Calculated properties

[r2SCAN] amorphous In0.1429Ga0.1429Zn0.1429O0.5714, substitutional Si impurity at the O site (SiO), site average at EF = Ev, reservoirs: elemental Si and molecular O2 (remark: the same calculation in HSE06 failed its lab check; a learned potential made the glass; only 1 of 6 sites gave a value): E_f (q = -1) = 7.97 eV